Compound & Space group & Case & Method & Remark & Result \\
\hline
MgAsS3 & C2/m & - & r2SCAN+rVV10 & - & bulk modulus 31 GPa \\
β-NiGa(211) surface & - & no spin & r²SCAN & - & work function 4.74 eV \\
Cu16Cd7ZnSn8S32 & I-42m & - & r2SCANh & - & density 4.75 g/cm³; energy above competing phases 1 meV/atom \\
K2S2O6 & P321 & - & r²SCAN & - & computed least direct gap 6.05 eV \\
NdFe12B6 & R-3m & (02-21) surface & r²SCAN & on (02−21), O next to Fe and Nd, H to Fe & energy of H2O's fragments side by side in r2SCAN -2.18 eV \\
CsBi2CuS4 & Cmc21 & - & the study of doping limits (r2SCAN+rVV10, against HSE06's band edges) & - & n-type doping limit below the conduction-band bottom 0.27 eV; p-type doping limit above the valence-band top 0.16 eV; higher doping limit 0.27 eV \\
Ca4Al6CrO16 & I-4 & - & HSE06 & - & computed least direct gap 4.42 eV; density 2.60 g/cm³; energy above competing phases -4 meV/atom \\
Ta3Nb2B6 & Cmmm & (111) surface & r²SCAN & - & work function 4.25 eV \\
LiMnI4 & P2/m & - & r2SCAN+rVV10 & - & density 4.95 g/cm³; energy above competing phases 38 meV/atom; cohesive energy 2.64 eV/atom; states at Fermi level 0.31 per eV per atom \\
Ag2H3C6O4SCl & P21/c & (100) surface & the study of adsorption in HSE06 (starting from r2SCAN+rVV10's structures) & - & adsorption energy of CO by HSE06 -0.01 eV \\
beta-MgCl2 & P-3m1 & - & r2SCAN+U, scaled to measurement & - & energy of Mn²⁺'s emission from r2SCAN+U 1.91 eV \\
Mn3CoSi4 & R3 & - & r²SCAN & - & shear modulus 107 GPa; Young's modulus 269 GPa \\